Simulation summary

Task: estimate the transition-state theory on r2SCAN+rVV10 result for the reaction [C11H19O2]* + Mo(CO)6 → [C11H19O2]Mo(CO)5* + CO at a full inhibitor layer of 2,2,6,6-tetramethyl-3,5-heptanedione (enol) (bound by Hthd → C11H19O2* + ½ H2; 1.7 per nm²) on bare TiN(100) slab (10 Pa gas pressure, 1.78 nm² cell) (remark: not checked against measurements; from a constrained structure, not a true saddle; its electronic state is in doubt; with estimated vibrations).
Answer: log₁₀ of the Arrhenius prefactor for the surface reaction starting from the adsorbed state, in s⁻¹, at 250 °C 10.6 and log10 of the first-order rate constant for reaction of the adsorbed species, in s⁻¹, at 250 °C -9.7

Q: What does optB88-vdW//r2SCAN+rVV10 give for the reaction Hf(NMe2)4 → C8H23HfN4* + H* (by C-H scission; Hf(NMe2)4 = tetrakis(dimethylamido)hafnium) at a full inhibitor layer of butanoic acid (bound by nPrCOOH → C4H7O2* + ½ H2; 6.1 per nm²), less one molecule per cell, on pristine Cu(111) (surface cell area 1.48 nm²) (remark: not checked against measurements; an unconfirmed saddle; the inhibitors move aside, over an unknown barrier)?
A: The ΔE‡ relative to the separated reactants is 1.56 eV and the activation energy from the adsorbed state is 2.36 eV.

Task: estimate the transition-state theory on optB88-vdW//r2SCAN+rVV10 result for the reaction Ru(dmbd)(CO)3 → Ru(dmbd)(CO)2* + CO (Ru(dmbd)(CO)3 = tricarbonyl(2,3-dimethylbutadiene)ruthenium) on chlorinated monoclinic HfO2(-111) slab with a terminal Cl density of 2.3 nm⁻² and a bridging Cl density of 6.9 nm⁻² (10 Pa gas pressure, 1.31 nm² cell) (remark: not checked against measurements; includes the strain of a crowded layer).
Answer: log10 of the desorption rate constant of the gaseous product in s⁻¹ at 250 °C 12.7

Q: What does optB88-vdW//r2SCAN+rVV10 give for tris(acetylacetonato)ruthenium adsorbed on a full inhibitor layer of bis(dimethylamino)dimethylsilane (bound by SiMe2(NMe2)2 → SiC6H17N2* + ½ H2; 1.9 per nm²) on pristine Ru(0001) (surface cell area 1.57 nm²) (remark: not checked against measurements)?
A: The energy of molecular adsorption, with negative values meaning bound is -1.43 eV.

Q: What does optB88-vdW//r2SCAN+rVV10 give for HfCl4 adsorbed on a full inhibitor layer of butylphosphonic acid (bound by BuPO3H2 → PC4H10O3* + ½ H2; 4.8 per nm²), less one molecule per cell, on pristine Pt(111) (surface cell area 1.67 nm²) (remark: not checked against measurements; includes a rearrangement of the surface; the reference layer relaxed to a lower form)?
A: The energy of molecular adsorption, with negative values meaning bound is -2.34 eV.

Task: estimate the transition-state theory on HSE06-D3(BJ)//r2SCAN+rVV10 result for MoO2Cl2 adsorbed on a full inhibitor layer of (dimethylamino)dimethyl(3,3,3-trifluoropropyl)silane (bound by SiMe2(C2H4CF3)(NMe2) + H* → SiC5H10F3* + C2H7N; 1.8 per nm²), less one molecule per cell, on a-Al2O3 with an OH site density of 7.2 sites/nm² (10 Pa gas pressure, 1.11 nm² cell) (remark: not checked against measurements; one patch of a glass that a learned potential made; the slab has a lower form; with estimated vibrations).
Answer: log10 of the equilibrium fractional coverage by the intact molecule at 400 °C, ignoring reactions -1.6

Q: What does transition-state theory on rev-vdW-DF2//r2SCAN+rVV10 give for bis(cyclopentadienyl)ruthenium adsorbed on Si(100)-2×1 fully covered by H–Si–Si–OH dimers with the same orientation along the row (10 Pa gas pressure, 1.18 nm² cell) (remark: not checked against measurements)?
A: The log10 of the equilibrium fractional coverage by the intact molecule at 250 °C, ignoring reactions is -6.1.

Q: What does rev-vdW-DF2//r2SCAN+rVV10 give for the reaction Si-H* + Hf(MeCp)2Me(OMe) → Si-OMe* + HfH(MeCp)2Me (Hf(MeCp)2Me(OMe) = methoxo(methyl)bis(methylcyclopentadienyl)hafnium) on (101) surface of α-cristobalite SiO2 with 4.9 Si–H bonds per nm² (surface cell area 1.63 nm²) (remark: r2SCAN+rVV10 missed its lab check on barriers; a lower path may exist)?
A: The activation energy from the adsorbed state is 1.21 eV and the ΔE‡ relative to the separated reactants is 0.65 eV.

Q: What does transition-state theory on r2SCAN+rVV10 give for the reaction [C6H12BO2]* + MoCl5 → Cl* + [C6H12BO2]MoCl4* at a full inhibitor layer of pinacolborane (bound by HBpin → BC6H12O2* + ½ H2; 2.6 per nm²) on bare Mo(110) (1.54 nm² cell, gas at 10 Pa) (remark: not checked against measurements; each molecule is taken to wait as the bound ion; from a constrained structure, not a true saddle; the adsorbed precursor is ionized, so this holds only at about one per cell; the top is only an upper limit; the top may be a constrained point on the way into the layer; with estimated vibrations)?
A: The log10(r_net / s⁻¹) per site at 250 °C, competing reactions neglected is 3.3, the log10(r_net / s⁻¹) per site at 400 °C, competing reactions neglected is 4.0 and the log10(r_net / s⁻¹) per site at 550 °C, competing reactions neglected is 3.6.

Task: estimate the transition-state theory on r2SCAN+rVV10 result for the reaction Zr(NMe2)4 → C8H23N4Zr* + H* (by C-H scission; Zr(NMe2)4 = tetrakis(dimethylamido)zirconium) at a full inhibitor layer of butanethiol (bound by BuSH → C4H9S* + ½ H2; 6.1 per nm²), less one molecule per cell, on pristine W(110) (10 Pa gas pressure, 1.48 nm² cell) (remark: not checked against measurements; from a constrained structure, not a true saddle; the final products' energy is unknown; the reference layer relaxed to a lower form; with estimated vibrations).
Answer: log10(r_net / s⁻¹) per site at 150 °C, competing reactions neglected -45.0, log10(r_net / s⁻¹) per site at 250 °C, competing reactions neglected -37.8 and log10(r_net / s⁻¹) per site at 350 °C, competing reactions neglected -32.8

Q: What does transition-state theory on optB88-vdW//r2SCAN+rVV10 give for the reaction O-[C6H11]* + MoO2Cl2 → O-MoOCl2(O[C6H11])* at a full inhibitor layer of 3-hexyne (bound by hexyne + H* → C6H11*; 2.8 per nm²), less one molecule per cell, on wurtzite CoO(0001) with 5.7 bridging OH per nm² (a model of native cobalt oxide) (10 Pa gas pressure, 1.40 nm² cell) (remark: not checked against measurements; an unconfirmed saddle; its electronic state is in doubt; this method nearly closes the oxide's gap; with estimated vibrations)?
A: The log10 of the first-order rate constant for reaction of the adsorbed species, in s⁻¹, at 400 °C is -1.4.

Task: estimate the transition-state theory on r2SCAN+rVV10 result for the reaction Ru(tmm)(CO)3 → Ru(tmm)(CO)2* + CO (Ru(tmm)(CO)3 = tricarbonyl(trimethylenemethane)ruthenium) at a full inhibitor layer of ethanol (bound by EtOH + OH* → C2H5O* + H2O; 3.4 per nm²) on amorphous MoO3 with 4.1 OH/nm² (model of the native oxide on Mo) (10 Pa gas pressure, 1.46 nm² cell) (remark: not checked against measurements; from a constrained structure, not a true saddle; one patch of a glass that a learned potential made; with estimated vibrations).
Answer: log₁₀ of the Arrhenius prefactor for the surface reaction starting from the adsorbed state, in s⁻¹, at 250 °C 14.0 and log10 of the first-order rate constant for reaction of the adsorbed species, in s⁻¹, at 250 °C -3.2